Simulation summary

| Crystal | Space group | Functional | Remark | Result |
|---|---|---|---|---|
| Pt2Au3 | R-3m | r2SCAN | - | real dielectric function ε_1(633 nm) -12; imaginary dielectric function ε_2(633 nm) 16 |
| Na3Tb2YTe6 | C2/m | HSE06 | 4f levels left out | calculated bandgap 1.8 eV |
| PdCuGa5 | C2/c | r2SCAN | - | n(Pd 4d) per atom summed over filled states 9.2; occupied Pd 4d band centre relative to E_F -3.79 eV; n(Cu 3d) per atom summed over filled states 9.7; occupied Cu 3d band centre relative to E_F -3.54 eV; n(Ga 4s) per atom summed over filled states 1.2; occupied Ga 4s band centre relative to E_F -6.10 eV |
| LaNiIn | P-62m | r2SCAN | - | ω_p 3.17 eV; root-mean-square Fermi velocity 2.93 ×10⁵ m/s; ρ·λ 16.7 ×10⁻¹⁶ Ω m²; lowest free-carrier plasma energy 2.71 eV; ω_p,max 3.93 eV; ρλ product along the best axis 10.8 ×10⁻¹⁶ Ω m² |
| Sr2YMg9 | R-3m | r2SCAN | - | first-neighbor distance r(Mg–Mg) 3.00 Å; distance between the nearest strontium and magnesium atoms 3.60 Å; distance between the nearest yttrium and magnesium atoms 3.60 Å |
| MnICl3 | P2_1/c | r2SCAN+U+rVV10 | - | distance between the nearest manganese and chlorine atoms 2.26 Å; first-neighbor distance r(I–I) 2.67 Å |
| Sc3Pd5In | P63/mcm | r2SCAN | - | distance between the nearest scandium and palladium atoms 2.59 Å; first-neighbor distance r(In–In) 2.82 Å; first-neighbor distance r(Pd–Pd) 2.82 Å |
| YSc2Cu4Ge4 | Immm | r2SCAN | - | resistivity–mean free path product along the worst axis 46.2 ×10⁻¹⁶ Ω m² |
| Sr2Ag12In5 | R-3m | r2SCAN | - | strontium 4d density of states at the Fermi energy per eV per strontium atom 0.58; silver 4d density of states at the Fermi energy per eV per silver atom 0.041; indium 5s density of states at the Fermi energy per eV per indium atom 0.082; indium 5p density of states at the Fermi energy per eV per indium atom 0.37 |
| La5Ir2Ge | I4/mcm | r2SCAN | - | ω_p 2.42 eV; root-mean-square Fermi velocity 2.70 ×10⁵ m/s; ρ·λ 24.5 ×10⁻¹⁶ Ω m²; lowest free-carrier plasma energy 1.84 eV; ω_p,max 2.66 eV; ρλ product along the best axis 20.8 ×10⁻¹⁶ Ω m² |
| Mg3CuZn2 | Cmmm | r2SCAN | - | ε_2 at 3 eV excluding the intraband (Drude) term 4.9; ε_2 at 5 eV excluding the intraband (Drude) term 2.1 |
| CsNaRuCl6 | C2 | r2SCAN+rVV10 | - | mean Cs Bader volume 39.0 Å^3; mean Na Bader volume 9.1 Å^3; mean Ru Bader volume 12.5 Å^3; mean Cl Bader volume 32.3 Å^3 |